CaCdZn₂O₄ (space group I4̄2m, #121) by DFT-r2SCAN → density 5.11 g/cm³, energy above competing phases 116 meV/atom, cohesive energy 3.99 eV/atom
ordered W₀.₁₈₇₅Mo₀.₈₁₂₅ (space group Amm2, #38) by DFT-r2SCAN → phonon-limited resistivity at 300 K 7 μΩ cm
K₃ThF₇ (space group Cm, #8) by DFT-HSE06 → calculated least direct gap 8.22 eV
ZnInAsSe(112̄0) (space group R3m, #160) by DFT-r2SCAN → ionization energy 5.4 eV
barium hexafluorotitanate (BaTiF₆) (space group R3̄m, #166) by G₀W₀@r2SCAN → electrons' onset of fast impact ionisation by G0W0 12.24 eV, calculated band gap by G0W0, as the ionisation rates use it 8.64 eV, lifetime of electrons 15 eV above the conduction bottom by G0W0 5.32 fs
SmMoO₄F (space group P2₁/c, #14) by DFT-HSE06 (remark: 4f levels left out) → calculated least direct gap 5.60 eV, calculated band gap with spin-orbit coupling 5.48 eV
Zn₃CoFe₈O₁₆ (space group Cm, #8) by r2SCAN+U → volume 11 Å³/atom
Ca₂YSbO₆ (space group P2₁/c, #14) by DD-r2SCANH with spin-orbit coupling → calculated band gap 7.2 eV